Compound & Symmetry & expt. & Theory & Result \\
\hline
Ti$_{4}$Re$_{2}$Cu & I4mm & - & r²SCAN & crystallographic density D$_{x}$ 9.86 g/cm^3; cohesive energy per atom 5.67 eV atom⁻¹; density of states at the Fermi level 0.86 per eV per atom \\
Mg2PN3 & Cmc21 & - & r²SCAN & bulk modulus K 162 GPa \\
rock-salt MnN & Fm-3m & - & PBE & crystallographic density D$_{x}$ 6.41 g/cm^3; signed distance to the hull of all other phases (positive above) 81 meV/atom; cohesive energy per atom 4.81 eV atom⁻¹; density of states at the Fermi level 0.37 per eV per atom \\
ScCoPb & P6$_{3}$/mmc & - & r²SCAN & crystallographic density D$_{x}$ 9.20 g/cm^3; signed distance to the hull of all other phases (positive above) 166 meV/atom; cohesive energy per atom 4.04 eV atom⁻¹; density of states at the Fermi level 0.50 per eV per atom \\
NdIrAl$_{4}$Si$_{2}$ & P4/mmm & - & PBE & volume 18 A^3/atom \\
CsBaSrReO6 & Pc & - & r²SCAN & crystallographic density D$_{x}$ 6.54 g/cm^3; cohesive energy per atom 5.38 eV atom⁻¹ \\
LiSr$_{2}$In & Fm-3m & - & r²SCAN & computed E$_{gap}$ 0.0 eV \\
Gd$_{12}$Co$_{4}$Cu$_{3}$ & Immm & - & r²SCAN & volume 25 A^3/atom \\
ZrTi$_{2}$N$_{3}$I$_{3}$ & Pmmn & - & HSE06 & computed smallest direct gap 1.11 eV \\
Ar$_{2}$P$_{2}$S$_{5}$ & I-4 & - & r2SCAN+rVV10 & computed smallest direct gap 2.95 eV \\
HgSe & P4$_{2}$/n & - & r2SCAN+rVV10 & total magnetic moment per atom 0.0 μB per atom \\
LiGaS$_{2}$ & I-42d & LiGaS2 (Pna21): density 2.94 g/cm³ (calculated X-ray density) & r²SCAN & crystallographic density D$_{x}$ 2.92 g/cm^3 \\